According to PBEsol, Al-substituted Ta site in an a-SiO$_{2}$ stack with TaN(001) electrodes on both sides and 4.0 more O per square nanometre (2.1 Å from the outermost electrode layer at interface 1, site with 5 N + 1 O nearest neighbours, areal density 8.0×10¹³ cm⁻²) (remark: one site in one model; the defect moves or rebonds away from this site; includes another atom's leaving its site; another form of the defect shifts it differently; only its sign was checked against measurements) has an electron barrier shift (positive for an increase in effective work function) of -1.23 eV.

At the r²SCAN on HSE06 geometries level, a Ga atom occupying an Al lattice site complexed with a Ga atom occupying an Al lattice site in α-alumina in R-3c (charge -1, spin 1/2, about C1 symmetry, nucleus: O with 3 Al at 1.81 to 1.93 Å, 2.27 Å from the atom with the most spin) (remark: this charge is never the stable one; in a test radical the isotropic part was over 25% off the all-electron value) shows an a$_{iso}$(¹⁷O) of -59.5 MHz and an anisotropic ¹⁷O hyperfine coupling constant b (A∥ = a + 2b) of -5.60 MHz.

According to harmonic transition-state theory on RPBE//rev-vdW-DF2, the reaction Si$_{3}$H$_{8}$* → SiH$_{3}$SiH$_{2}$* + SiH$_{3}$* on Si-terminated TaSi$_{2}$(10-12) whose surface already holds 7.9 CH$_{3}$O per nm² (simulation cell of 1.53 nm² in the surface plane) (remark: the layer has a lower arrangement that the search missed; the surface itself rearranges; counts from the reactant's rearranged layer; the top may be too high, as its layer is in a higher form than the reactant's; the search may have missed a lower arrangement of the layer; may include a further rebuilding of the surface; getting through the layer probably has a higher barrier; only an estimate, as no saddle converged) has a log10 of the reactive sticking probability at 300 °C, assuming no blocking by the layer of -33.7.

At the PBEsol level, the band of the O-H stretch of OH bonded to Al and In (one mode per cell) at the reacting site after the step O-H* + O-AlCl2* → (O)2AlCl* + HCl (earlier: AlCl3 monomer binds at O-H and loses Cl as HCl) on amorphous InGaZnO4 with 6.9 OH per nm² (1.2 nm² cell) (remark: one small patch, and a learned potential made the glass; other bonds also changed, which the equation doesn't show; the product may have lower forms) shows a mean bond length ⟨r⟩ of the stretching bonds of 0.972 angstrom.

At the r²SCAN with HSE06 band edges level, a Pd atom occupying a Zr lattice site in HZO in P2$_{1}$ (ordered alloy) (remark: less sure for a partly filled d or f shell; the host's gap may be too narrow) shows a (2−/3−) triple acceptor level above the valence band of 3.81 eV, a (2−/3−) triple acceptor level below the conduction band of 1.90 eV, a (3−/4−) transition level above the valence band of 4.17 eV and a (3−/4−) transition level below the conduction band of 1.53 eV.

At the r²SCAN+rVV10 level, GaMe3 adsorbed on a free monolayer of MoSe2 (coverage 0.66 per nm², intact) (remark: not checked against measurements) shows an adsorption energy E$_{ads}$ (negative = exothermic) of -0.50 eV.

At the r²SCAN + T-matrix and Boltzmann transport level, interstitial Fe in AlSb in F-43m (charge +1, 3 unpaired electrons, no free-carrier scattering) (remark: this method missed its lab check on dopants that give free carriers; the defect's scattering is probably a little low; leaves out scattering by the defect's spin or reorientation) shows a defect concentration n$_{d}$ that lowers κ$_{L}$ by 10% at 300 K of 7.1e+18 per cm³ and a defect concentration n$_{d}$ that lowers κ$_{L}$ by 50% at 300 K of 1e+20 per cm³.

According to PBE0-D3(BJ)//ωB97X-D3(BJ), the gas-phase reaction Si(OCH$_{3}$)$_{4}$ + CH$_{3}$CH$_{2}$OH → Si(OCH$_{2}$CH$_{3}$)(OCH$_{3}$)$_{3}$ + CH$_{3}$OH (remark: the same calculation in ωB97M-V missed its lab check on activation energies) has a Δ‡H at 298 K (singlet PES, referenced to separated reactants) of 76.7 kJ/mol.

At the PBEsol ΔSCF on r²SCAN+rVV10 geometries level, a C atom (bonded to H, O and 2 C; one of 4 alike) of intact adsorbed Ti(OiPr)4 on clean Ir(111) surface (coverage 0.63 × 10¹⁴ cm⁻²) (remark: not checked against measurements) shows a core-level C 1s binding-energy shift (relative to C bonded to H, O and 2 C in gaseous Ti(OiPr)4, after adding the adsorbate-free surface's work function) of -0.32 eV.

At the HSE06 level, N on O's site with added H near the interface of amorphous Al2O3 on amorphous InGa3Zn2O8 (0.2 Å into the amorphous InGa3Zn2O8 from interface 1) (remark: one site in one model; a metastable level; the passivant doesn't stay bonded at the defect; its depth differs with its charge; this method missed its lab check) shows a +1/0 CTL referenced to the VBM of amorphous InGa$_{3}$Zn$_{2}$O$_{8}$ of 1.06 eV.

According to r²SCAN, a native C interstitial complexed with an O interstitial in 4H-silicon carbide (total spin moment of 0 μB in the +2 charge state and 1 μB in the +1 charge state) (remark: such energies were too low in their lab check) has a vertical emission energy for radiative capture of an electron by the defect in charge state +2 of 1.43 eV, a vertical electron photoionization energy of the defect in charge state +1 of 2.23 eV, a photon energy of vertical emission on hole capture at charge +1, if radiative of 0.38 eV and a vertical photoionization energy for hole emission from charge state +2 of 1.18 eV.

According to HSE06 ΔSCF on r²SCAN+rVV10 geometries, a surface Zn atom (bonded to 3 O, and to Cl of the adsorbate; 1.6 Å below the adsorbate-free surface's top heavy atom) beside reacted SiMe3Cl (split into C3H10OSi (with OH from the slab, with no bond to the surface) and Cl (on Zn)) on hydroxylated wurtzite-phase ZnO(10-10) carrying 3.0 terminal and 3.0 bridging OH with 3.0 co-adsorbed H$_{2}$O per nm² (coverage 0.75 × 10¹⁴ cm⁻²) (remark: its lab check passed, but had no case like this; its calibration, in a metal, may not carry over; other products may be lower) has a binding energy E$_{b}$ of the zinc 2p3/2 level with respect to the vacuum level of the surface without adsorbates (calibrated to one measured line) of 1026.45 eV.

At the r²SCAN level, cubic Mo$_{3}$Al in Pm-3n (Cr$_{3}$Si-type, (001)[110] shear, other stress components relaxed) shows an ε$_{⊥}$ (normal to the slip plane) at shear strain γ = 1.4% of 0.0 %, an ε$_{⊥}$ (normal to the slip plane) at shear strain γ = 3.5% of 0.0 %, an ε$_{⊥}$ (normal to the slip plane) at shear strain γ = 7% of 0.2 %, an ε$_{⊥}$ (normal to the slip plane) at shear strain γ = 10.5% of 0.4 %, an ε$_{⊥}$ (normal to the slip plane) at shear strain γ = 14% of 0.6 % and an ε$_{⊥}$ (normal to the slip plane) at shear strain γ = 17.5% of 1.0 %.

According to r²SCAN with HSE06 band edges, a Ti atom occupying a Ga lattice site in cubic Ga$_{3}$AlP$_{4}$ in P-43m (ordered alloy) (remark: this method missed its lab check on levels) has a 0–0 transition energy for electron capture starting from charge state +1 of 1.36 eV, a lattice relaxation energy for electron capture by the +1 charge state of 0.12 eV and a spectral width of the emission at T = 300 K (e⁻ capture, initial q = +1) of 0.18 eV.

At the PBE0-D3(BJ) on r²SCAN+rVV10 geometries level, the reaction Ge-S + NH3 → Ge-NH2 + H-S of one molecule with one Ge-S bond in glassy GeS$_{2}$ (representative scissile bond of 2.22 Å, attacked Ge center 4-fold coordinated by S, departing S 2-fold by Ge with a bond angle of 100°) (remark: barely checked against measurements; a learned potential made the glass; other bonds change too; probably about 0.2 eV too low, to judge by coupled cluster on molecules; the highest of 2 saddles) shows an energy of the transition state with respect to the separated reactants (free molecule and glass) of 1.09 eV.

At the HSE06-D3(BJ)//r²SCAN+rVV10 with a ωB97M-V cluster correction level, the etch step (*Ge)GeBr3 + H(g) → *Ge• + GeHBr3(g) (H• breaking the last Ge-Ge back bond) on Ge(111) with one H bonded to every outermost Ge atom (lateral cell area of 1.25 nm²) (remark: r2SCAN+rVV10 missed its lab check on barriers; no saddle was found; semilocal DFT tends to lower or remove radicals' barriers) shows a highest overall barrier between any state and a later state, with the desorption step counted of 0.55 eV.